Q: What does r²SCAN give for tetragonal Ti8Cu3Ag intermetallic in P4/mmm?
A: The number of electrons in occupied 3d states per Ti atom is 3.0, the centre of gravity of the occupied Ti 3d states with respect to the Fermi energy is -1.43 eV, the number of electrons in occupied 3d states per Cu atom is 9.7, the centre of gravity of the occupied Cu 3d states with respect to the Fermi energy is -3.56 eV, the number of electrons in occupied 4d states per Ag atom is 9.7 and the centre of gravity of the occupied Ag 4d states with respect to the Fermi energy is -5.39 eV.

Q: What does r2SCAN with spin–orbit coupling give for AgIr(SO4)2 in C2/m?
A: The energy separation of the spin-split valence bands is 0.00 meV, the valence-band spin-splitting strength α_v is 0.00 eV Å, the spin splitting of the conduction band is 0.00 meV and the linear spin-splitting coefficient of the conduction band is 0.00 eV Å.

Q: What does HSE give for cubic europium technetium hydride Eu2TcH6 in Fm-3m?
A: The calculated minimum direct energy gap is 0.87 eV.

Task: estimate the r²SCAN result for hexagonal SmNiIn intermetallic in P-62m.
Answer: bare plasma frequency ω_pl 3.53 eV, Fermi velocity v_F (rms) 3.05 ×10⁵ m/s, bulk resistivity × electron mean free path 14.9 ×10⁻¹⁶ Ω m², lowest free-carrier plasma energy 3.01 eV, maximum plasma frequency 4.39 eV and ρλ product along the best axis 9.48 ×10⁻¹⁶ Ω m²